Simulation summary

1. CH$_3$NH$_2$* → CH$_3$* + NH$_2$* on Ru(10$\bar{1}$5): optB88-vdW//rev-vdW-DF2 (remark: the same calculation in rev-vdW-DF2 missed its lab check) activation barrier from the adsorbed reactant 1.71 eV, energy of the transition state relative to the gas-phase reactant 0.15 eV
2. CsCl-type OsAl(110) + 1 adsorbed O atom per cell, in-plane cell area 102 Å²: PBEsol + spin-orbit coupling + Boltzmann transport (remark: the same calculation in r2SCAN missed its lab check on pure metals; the bare face reconstructs in this cell) diffuseness 1 - p of electron scattering (share of drift momentum lost, 0 if specular) 0.639, added resistivity times thickness per surface of a thick film (averaged over current directions) 7.43 μΩ cm nm, added resistivity times thickness per surface of a thick film (current along [001]) 4.99 μΩ cm nm, added resistivity times thickness per surface of a thick film (current along [1-10]) 9.85 μΩ cm nm, diffuse-scattering cross-section per defect 16.8 Å², rise in resistivity times thickness over the clean surface's, scaled to one defect per nm² 1.95 μΩ cm nm
3. (Mg, Si)-codoped GaN in the rocksalt structure (16.7% and 16.7% of cation sites, respectively), σ = 0, single SQS configuration, Ga$_{32}$Mg$_8$Si$_8$N$_{48}$: r2SCAN+rVV10 effective coordination number of Ga 5.7, mean bond length of Ga 2.090 Å, effective coordination number of Si 5.7, mean bond length of Si 1.928 Å, effective coordination number of Mg 5.9, mean bond length of Mg 2.162 Å
4. a free-standing (001) film of 6 cation layers cut from polar orthorhombic (Pca21) HfO2, polar axis c, with 2 H2O taken up on each face and 1 × (H⁺ taken off on the positive face and H⁺ added on the negative face) per 26 Å² cell: r2SCAN on r2SCAN+rVV10 geometries (remark: not checked against measurements; rough, as the bare film leaves this phase) energy change from the bare film (per cell, taking up H2O, negative if favorable) -5.872 eV
5. parallel-oriented MoSe$_2$ bilayer during a lateral shift of its top layer from AbA BcB to AbA CaC stacking, under +2% biaxial strain, stacking listed bottom to top, anions in uppercase: DFT (LDA) (remark: the same calculation in r2SCAN+rVV10 missed its lab check) width of a shear domain wall (Frenkel-Kontorova model) 3.15 nm
6. gas-phase ion-pair formation e⁻ + ZnCl(iPr-amd) → Zn(iPr-amd)⁺ + Cl⁻ + e⁻, iPr-amd: N,N'-diisopropylacetamidinato: r2SCAN-D4//ωB97X-D3(BJ) (remark: not checked against measurements) thermochemical threshold energy at 0 K 7.54 eV
7. amorphous mixed oxide of indium, gallium and zinc in the atomic proportions 1:4:1, Zn atom (bonded to 4 O; to 5 O without the defect; 3.82 Å from the defect) at an O vacancy holding one H (charge -1; as H on metal; the missing O was bonded to 3 Ga; nearest metals Ga at 1.8 Å, Ga at 2.2 Å, Ga at 2.4 Å, Ga at 2.8 Å and Zn at 3.2 Å): HSE06 on r2SCAN geometries (remark: such values missed their lab check; a learned potential made the glass; it may ionize in a larger cell; metals trap two of the electrons, and in HSE06 such forms are almost never as stable as charge +1) quadrupole coupling C_Q of ⁶⁷Zn -9.6 MHz
8. gaseous MoOCl(NEtMe), name: chloro(ethylmethylamido)oxomolybdenum: binary-encounter-Bethe (BEB) theory on Hartree-Fock orbitals with an ωB97M-V threshold (remark: not checked against measurements; its ionization threshold is unsure; Hartree-Fock's electronic state may differ from DFT's; a ground state's spin is unsure) total electron-impact ionization cross section at 8 eV 0.0133 Å², total electron-impact ionization cross section at 10 eV 0.201 Å², total electron-impact ionization cross section at 12 eV 0.531 Å², total electron-impact ionization cross section at 15 eV 1.97 Å², total electron-impact ionization cross section at 20 eV 5.80 Å², total electron-impact ionization cross section at 30 eV 11.6 Å²
9. amorphous TiO2 with 4.1 OH per nm², reaction O-H* + HfCp2Me2 → O-Hf(C5H5)Me2* + CpH (HfCp2Me2 = bis(cyclopentadienyl)dimethylhafnium), 1.46 nm² cell: optB88-vdW//r2SCAN+rVV10 (remark: r2SCAN+rVV10 missed its lab check on barriers; one patch of a glass that a learned potential made) activation barrier (from the adsorbed state) 1.09 eV, transition-state energy (relative to the separated reactants) -0.16 eV
10. gaseous VO(OMe), name: methoxooxovanadium: ωB97M-V//ωB97X-D3(BJ) (remark: the singlet is spin-contaminated, so the true gap is probably about twice this) electronic energy of the singlet relative to the triplet 0.41 eV
11. Al7 B1 N8 in Cm, chlorine interstitial, atomically ordered alloy: DD-RSH-CAM (remark: a lower state may be missing; the guest may have taken a host atom's site; this method missed its lab check) transition level above valence band (+3/+2) 1.12 eV, transition level below conduction band (+3/+2) 4.80 eV, transition level above valence band (+2/+1) 1.97 eV, transition level below conduction band (+2/+1) 3.95 eV, transition level above valence band (+1/-1) 3.63 eV, transition level below conduction band (+1/-1) 2.28 eV
12. gaseous ZrCl2Br, name: bromodichlorozirconium: B2GP-PLYP-D3(BJ)//ωB97X-D3(BJ) (remark: not checked against measurements; a ground state's spin is unsure) adiabatic electron affinity 1.33 eV, anion vertical detachment energy 1.42 eV
13. amorphous indium zinc oxide with an atomic In:Zn ratio of 5:1, O atom (bonded to 3 In; 3.65 Å from the defect) at interstitial H (charge -1; as a hydroxyl; nearest metals In at 2.6 Å, In at 2.7 Å, In at 2.8 Å, In at 2.9 Å and In at 2.9 Å): LAK on r2SCAN geometries (remark: such values missed their lab check; a learned potential made the glass; it may ionize in a larger cell; metals trap two of the electrons, and in HSE06 such forms are almost never as stable as charge +1; includes a lasting rearrangement of the glass) quadrupole coupling C_Q of ¹⁷O 5.64 MHz
14. SiHF$_3$ on Si-terminated Mo$_3$Si(110): optB88-vdW//rev-vdW-DF2 (remark: the same calculation in rev-vdW-DF2 missed its lab check) adsorption energy (negative if bound) -0.74 eV, formation energy (against HF(g), SiH4(g) and H2(g)) -4.81 eV
15. an O vacancy near the interface of amorphous HfO2 on amorphous InGaZnO4, 5.1 Å into the amorphous InGaZnO4 from interface 1, at a site bonded to 2 Ga + 1 In + 1 Zn: TASK (remark: one site in one model; a metastable level in HSE06; the same calculation in HSE06 missed its lab check) transition level above valence band of amorphous InGaZnO4 (+1/0) 1.45 eV
16. Tl solute at the Σ9(221)[1$\bar{1}$0] STGB in fcc Au, A = 0.77 nm² per solute: DFT (r2SCAN) (remark: only its sign was checked against measurements) Rice-Wang change in the work of separation per solute atom (negative if embrittling) (solute left where the cleavage finds it) -0.72 eV, change in the work of separation per area (solute left where the cleavage finds it) -0.15 J/m²
17. CF$_2$ on the clean bixbyite Y$_2$O$_3$(111) surface, adsorbed without dissociation, 0.52/nm²: r2SCAN+rVV10 (remark: at best metastable, as a reacted form is lower in r2SCAN+rVV10) net Bader charge on the adsorbate -0.25 e, vacuum level shift on adsorption 0.39 eV
18. appearance of F⁺ from gaseous Si(CF$_3$)F under electron impact (co-products: Si(CF$_3$) + 2 e⁻): r2SCAN-D4//ωB97X-D3(BJ) (remark: not checked against measurements) thermochemical threshold energy at 0 K 23.67 eV
19. clean AlN(10$\bar{1}$0) surface, surface N atom (bonded to 3 Al, and to Si of the adsorbate; 0.2 Å above the adsorbate-free surface's top heavy atom) beside reacted SiHMe3 (split into C2H7Si (on Al and N) and CH3 (on Al)), surface coverage 1.08 nm⁻²: PBEsol ΔSCF on r2SCAN+rVV10 geometries (remark: its lab check passed, but had no case like this; other products may be lower) core-level N 1s binding energy (from the vacuum level of the adsorbate-free surface, calibrated to one measured line) 402.27 eV, core-level N 1s binding-energy shift (relative to the substrate's own line) 0.92 eV
20. a-SiO$_2$ (4.1 OH/nm²), reaction O-H* + SiMe2Cl2 → O-SiMe2Cl* + HCl (SiMe2Cl2 = dichlorodimethylsilane), in-plane cell area 1.45 nm², pressure of the gas 10 Pa: transition-state theory on ωB97M-V//r2SCAN+rVV10 (remark: r2SCAN+rVV10 missed its lab check on sticking probabilities; one patch of a glass that a learned potential made; the adsorbed and transition states count from slightly different forms of the surface; the reference surface relaxed to a lower form; the slab has a lower form) Arrhenius activation energy of the reaction from the adsorbed state (250 °C) 1.04 eV, log10 of the rate constant of the reaction from the adsorbed state in s⁻¹ (250 °C) 1.2
21. gaseous SnCl4(PMe3), name: tetrachloro(trimethylphosphine)tin: ωB97M-V without VV10//ωB97X-D3(BJ) (remark: not checked against measurements) mean static electronic polarizability 23.6 Å³
22. one Pd atom on a free-standing h-BN sheet, one layer thick, with a 21.8° grain boundary built from 5-7 dislocation cores with B-B bonds, transition state for permeation through the layer: r2SCAN+rVV10 height above the sheet's mid-plane -0.20 Å, Bader charge of Pd -0.26 e, Hirshfeld moment of Pd 0.00 μB, net spin moment 0 μB, shortest Pd-N distance 1.95 Å, shortest Pd-B distance 1.96 Å
23. gas-phase ion-pair formation e⁻ + TiCl2(OtBu) → TiCl(OtBu)⁺ + Cl⁻ + e⁻: B2GP-PLYP-D3(BJ)//ωB97X-D3(BJ) (remark: not checked against measurements) thermochemical threshold energy at 0 K 8.13 eV
24. body-centered cubic Mo, migration of the Pd$_{Mo}$–v$_{Mo}$ pair, path: the lowest for long-range travel: RPBE (remark: the same calculation in PBEsol missed its lab check) migration volume (positive if pressure raises the barrier) 0.5 Å³, slope of the migration barrier with tensile biaxial strain in the (110) plane (minimum over orientations) -70 meV/%, slope of the migration barrier with tensile biaxial strain in the (110) plane (maximum over orientations) 53 meV/%, slope of the migration barrier with tensile strain under uniaxial stress along [100] -4 meV/%
25. gas-phase ligand exchange Pt(CH3)3Cp + BH3 → PtH(CH3)2Cp + BH2CH3: PBE0-D3(BJ)//ωB97X-D3(BJ) (remark: not checked against measurements) activation enthalpy at 298 K (from separated reactants, singlet path) 45.3 kJ/mol
26. gaseous HfF(NH2), name: amidofluorohafnium: binary-encounter-Bethe (BEB) theory on Hartree-Fock orbitals with an ωB97M-V threshold (remark: not checked against measurements; Hartree-Fock's electronic state may differ from DFT's; the spin-orbit correction may lower a closed shell slightly too much) total electron-impact ionization cross section at 8 eV 0.306 Å², total electron-impact ionization cross section at 10 eV 1.15 Å², total electron-impact ionization cross section at 12 eV 1.89 Å², total electron-impact ionization cross section at 15 eV 2.92 Å², total electron-impact ionization cross section at 20 eV 4.45 Å², total electron-impact ionization cross section at 30 eV 6.50 Å²
27. F segregant at the N-terminated Mo(110)/TiN(111) coincidence interface, Γ = 1/0.98 atoms/nm², 14:13 interface supercell, twisted by 0.8°, TiN lattice strained 0.2% and -2.7%: DFT (r2SCAN) (remark: not checked against measurements; an idealized interface, with no sites tried inside the TiN) segregation energy from a substitutional site in bulk Mo (negative if bound) (most stable site) -2.43 eV
28. Ag in place of one Al atom in the top plane of the Al-terminated γ-TiAl(110) surface, indices of the four-atom cell: RPBE on rescaled rev-vdW-DF2 geometries (remark: the same calculation in rev-vdW-DF2 missed its lab check on pure metals) substitution energy (Ag taken from solid Ag, Al returned to solid Al) 0.28 eV, segregation energy (from the like site 5.5 Å deep, negative if this site is favored) -0.68 eV
29. Hf(cyclo[CCHCHCHCH])Cl3 adsorbed on Si-terminated HfSi(210) (axes b < c < a): r2SCAN+rVV10//rev-vdW-DF2 (remark: the same calculation in rev-vdW-DF2 missed its lab check) formation energy (against Hf(s), CH4(g), HCl(g) and H2(g)) -1.29 eV
30. gas-phase reaction CH3OH → CH2OH + H: RPBE//PBE0-D3(BJ) (remark: not checked against measurements) reaction enthalpy at 298 K 373.0 kJ/mol
31. methyl alcohol adsorbed on an uncovered tantalum (110) surface, adsorbed without dissociation, 0.81/nm²: rev-vdW-DF2 (remark: the same calculation in r2SCAN+rVV10 missed its lab check; at best metastable, as a reacted form is lower in r2SCAN+rVV10) adsorption energy (negative if bound) -0.91 eV
32. wurtzite GaN in P63mc, interstitial Pt, in its lowest form at each charge: DD-r2SCAN (remark: not checked against measurements) relaxation volume (charge 0) 22.5 Å³, slope of the formation energy with tensile biaxial strain in the (001) plane (charge 0) -494 meV/%, slope of the formation energy with tensile strain under uniaxial stress along [100] (charge 0, minimum over orientations) -198 meV/%, slope of the formation energy with tensile strain under uniaxial stress along [100] (charge 0, maximum over orientations) -103 meV/%